Simulation summary

Compound & Space group & Case & Method & Remark & Result \\
\hline
YSc4N5 & R-3m, no. 166 & neutral vacant nitrogen site (VN) (site 2 of 3), 30-atom cell & GGA-PBEsol & - & mean outward displacement of first-shell atoms from the defect site 0.114 Å; largest host-atom relaxation distance 0.115 Å \\
AlGaAs2 & P4/mmm, no. 123 & - & r²SCAN & - & bulk modulus B 86 GPa \\
TeSeO6 & C2 & sheet, 1 layer & MACE-MPA-0+D3(BJ) (machine-learned potential) & - & cleaving energy 0.1 J/m² \\
MgSnSi2O6 & C2/c, no. 15 & - & r²SCAN+D3(BJ) & doubtful: it includes the strain energy of another functional's geometry & E_form -2.7 eV per atom \\
HfZrTiS6 & R3, no. 146 & - & PBE+D3(BJ) & - & theoretical smallest valence-to-conduction band gap at the same k-point 0.886 eV \\
SnGe3Si8 & P3m1, no. 156 & phosphorus-for-silicon substitution (PSi) (site 5 of 8), 1 in 24 & GGA-PBEsol & - & energy of substitution 0.3 eV \\
CsRb4Ca2As3 & I4/mmm, no. 139 & - & r²SCAN & - & average volume per atom 37 Å^3/atom \\
SnGeCSi5 & Amm2, no. 38 & - & PET-OMat-S (machine-learned potential) & - & E_form 0.4 eV per atom \\